Simulation summary

Crystal; Case; Theory; Remark; ⁶⁹Ga isotropic hyperfine coupling [MHz]; Dipolar hyperfine coupling T(⁶⁹Ga) (A∥ = A_iso + 2T) [MHz]
alpha-GaN; interstitial O atom, charge -1, spin 1/2, about Cs symmetry, nucleus: Ga with 4 N at 1.95 to 1.99 Å, 4.31 Å from the atom with the most spin, mean of 2 alike; HSE06; "this charge is never the stable one; the isotropic part lacks core polarization"; -9.08; 0.81